Simulation summary

L12 AuPd$_{3}$ was studied in SevenNet-l3i5 (machine-learned potential), where its VRH shear modulus G equals 45.90 GPa, its Young's modulus E in the Hill approximation equals 125.5 GPa, its ΔH$_{mix}$ from the Fm$\bar{3}$m end members Au and Pd equals -54.48 meV per atom, its ν$_{H}$ equals 0.367, its longitudinal sound speed in the polycrystalline material equals 4.048 km/s and its shear sound speed (polycrystalline) equals 1.855 km/s.
TaNbAsP in Cm was studied in DFT (PBE) (remark: doubtful), where its VRH shear modulus G equals 98.62 GPa, its Young's modulus E in the Hill approximation equals 250.6 GPa and its ν$_{H}$ equals 0.271.